| Compound | Space group | Case | Method | Result |
|---|---|---|---|---|
| trigonal La2Au6Al intermetallic | No. 164 | H_i (q = 0), 27-atom supercell | r2SCAN+D3(BJ)-ATM | DOS near EF (about ±0.4 eV) 0.415 states/eV per atom |
| tetragonal NbPd5Zn intermetallic | No. 123 | - | r2SCAN+SOC | DOS near EF (about ±0.4 eV) 0.236 states/eV per atom |
| rhombohedral Co3Cu4 intermetallic | No. 166 | Ni_Cu (next to 6 Co and 6 Cu), dopant: Ni, 6.25% | DFT-PBEsol | DOS near EF (about ±0.4 eV) 0.934 states/eV per atom; spin polarization near the Fermi level -59.82 %; net spin magnetic moment per cell 19.38 Bohr magnetons; maximum atom-resolved spin moment 1.655 Bohr magnetons |
| tetragonal Ag2CuSiS4 | No. 82 | Sb_Si, 1 in every 4 substituted | DFT-PBEsol | DOS near EF (about ±0.4 eV) 0.506 states/eV per atom |
| Rh8Pt3 | C2/m | Au substituting for Rh (site 1 of 4), 1 in 24 | WC | DOS near EF (about ±0.4 eV) 1.549 states/eV per atom |
| TaPd5Al | P4/mmm | - | MS1 | DOS near EF (about ±0.4 eV) 0.424 states/eV per atom |
| monoclinic AuCu2Ag4In2 intermetallic | No. 8 | - | DFT (LDA) | DOS near EF (about ±0.4 eV) 0.275 states/eV per atom; AuAg6In2–AuCu6In2 mixing energy (C2/m endmembers as reference) 39.10 meV per atom |
| WRu3Ge4 | R3 | - | r2SCAN+SOC | DOS near EF (about ±0.4 eV) 0.575 states/eV per atom |
| tetragonal PdCuZn2 intermetallic | No. 123 | V_Pd (q = 0), 32-atom supercell | DFT-HSE06 | DOS near EF (about ±0.4 eV) 0.257 states/eV per atom |
| tetragonal palladium platinum cobalt germanide PdPtCo2Ge2 | No. 99 | Co_Pt (q = 0), 24-atom supercell | HISS | DOS near EF (about ±0.4 eV) 0.238 states/eV per atom; spin polarization near the Fermi level 13.48 %; net spin magnetic moment per cell 14.34 Bohr magnetons; maximum atom-resolved spin moment 2.210 Bohr magnetons |
| MgZr6Sn | P-6m2 | neutral Zr vacancy (site 1 of 2), 24-atom cell | DFT-PBEsol | DOS near EF (about ±0.4 eV) 1.018 states/eV per atom |
| trigonal Pt4PdCu7 intermetallic | No. 164 | Cd_Cu (site 1 of 4), dopant: Cd, 14.3% | DFT-HSE06 | DOS near EF (about ±0.4 eV) 0.325 states/eV per atom |
| Mg2NiS3O | Amm2 | - | DFT-PBEsol | DOS near EF (about ±0.4 eV) 0.302 states/eV per atom; Mg2NiO4–Mg2NiS4 mixing energy (Cmmm endmembers as reference) 90.89 meV per atom |
| hexagonal WNi7 intermetallic | No. 187 | Co_Ni (site 3 of 3), 1 in every 21 substituted | HISS | DOS near EF (about ±0.4 eV) 0.466 states/eV per atom |
| tetragonal La5InAl4 intermetallic | No. 123 | Pb_Al (site 2 of 2), 1 in every 16 substituted | r2SCAN+SOC | DOS near EF (about ±0.4 eV) 0.495 states/eV per atom |
| hexagonal Ti4GaGeN2 | No. 187 | - | DFT-HSE06 | DOS near EF (about ±0.4 eV) 0.351 states/eV per atom |